Simulation summary

When AlGa<sub>3</sub>N<sub>4</sub> [Cm] (applied [001]–[010] shear of +3%) is calculated with LDA, the energy relative to the unstrained cell is 3.544 meV/atom and the shear stress is 3.476 GPa.
We ran PET-OMat-S (machine-learned potential) on Pb<sub>7</sub>S<sub>4</sub>Se<sub>3</sub> [R-3m] ([0001] axis strained uniaxially by +2.25%) and found that its energy relative to the unstrained cell is 1.827 meV/atom and its uniaxial stress, positive in tension is 0.954 GPa.
When cubic perovskite KMnF3 [Pm-3m] (-1% biaxial strain in the (001) plane) is calculated with PET-OMat-S (machine-learned potential), the energy relative to the unstrained cell is 1.236 meV/atom and the mean in-plane stress, positive in tension is -1.305 GPa.
When HfNbGe<sub>2</sub>Si<sub>2</sub> [C2] (+1% uniaxial deformation along [010], cell otherwise fixed) is calculated with PET-OMat-S (machine-learned potential), the energy relative to the unstrained cell is 1.103 meV/atom and the uniaxial stress, positive in tension is 2.110 GPa.
We ran LDA on wurtzite silicon carbide ((0001)-plane biaxial strain: -1%) and found that its energy relative to the unstrained cell is 4.010 meV/atom and its mean in-plane stress, positive in tension is -6.478 GPa.
We ran PBE+D3(BJ) on Ru<sub>2</sub>Cl<sub>5</sub>Br [Amm2] ((001)-plane biaxial strain: +1.5%) (remark: doubtful) and found that its energy relative to the unstrained cell is 1.955 meV/atom.
When CdBiO<sub>2</sub>Cl [P2<sub>1</sub>/m] ([001] axis strained uniaxially by +1%) is calculated with PBE+D3(BJ), the energy relative to the unstrained cell is 0.347 meV/atom and the uniaxial stress, positive in tension is 0.615 GPa.
When Sc<sub>7</sub>InN<sub>8</sub> [R-3m] (applied [0001]–[1-100] shear of +3.38%) is calculated with GGA-PBE, the energy relative to the unstrained cell is 5.132 meV/atom and the shear stress is 4.161 GPa.